DFT results

With DFT-r2SCAN, we obtain for LiCuSi2B12 (space group Pc) a magnetic moment per atom of 0.00 μB/atom.